Computed values

compound; space group; system; method; remark; result
Cu; Fm-3m; free-standing 3.1 nm thick (111) film, 15 atomic layers, with 9 O atoms/nm² adsorbed in an ordered layer on the top face, 300 K, current along [1-21]; PBEsol on rescaled r2SCAN geometries; "not checked against measurements; functionals differ widely on its moments"; "ballistic conductance per unit width at E − EF = -0.2 eV 35.8 G₀/nm; ballistic conductance per unit width at E − EF = -0.1 eV 36.0 G₀/nm; ballistic conductance per unit width at E − EF = +0.1 eV 35.8 G₀/nm; ballistic conductance per unit width at E − EF = +0.2 eV 35.3 G₀/nm"
amorphous-phase Ga2O3; -; "O atom (bonded to 3 Ga; 2.74 Å from the defect) at an O vacancy holding one H (charge +1; as H on metal; the missing O was bonded to 3 Ga; nearest metals Ga at 1.9 Å, Ga at 1.9 Å, Ga at 2.2 Å, Ga at 3.2 Å and Ga at 3.4 Å)"; LAK on r2SCAN geometries; "such values missed their lab check; a learned potential made the glass"; ¹⁷O QCC (C_Q) 4.84 MHz
reaction Co(acac)2* → Co(CH3C(O)CHC(CH2)O)(acac)* + H* on Co/Si-terminated CoSi(100) precovered with 1.9 acac per nm²; -; 1.56 nm² cell, acac: acetylacetonate; optB88-vdW//rev-vdW-DF2; "the same calculation in rev-vdW-DF2 missed its lab check on clean surfaces' barriers; it binds differently on the clean surface"; transition-state energy relative to that on the clean surface, both referenced to the gas phase 2.17 eV
α-cristobalite SiO2(101) surface with 4.9 single silanol groups per nm²; -; "O atom (in ClHOSb; bonded to H and Sb; accepting an H bond from O, donating an H bond to O) of the adsorbed product of the step O-SbCl2* + H2O → O-SbCl(OH)* + HCl (earlier: SbCl3 binds at O-H and loses Cl as HCl), at a coverage of 0.61/nm²"; PBEsol ΔSCF on r2SCAN+rVV10 geometries; "not checked against measurements; the product may have lower forms; less sure, as electrons probably drifted into a level that the hole pulls down"; O 1s chemical shift referenced to the oxygen atom bonded to 2 H in the free H2O molecule -1.96 eV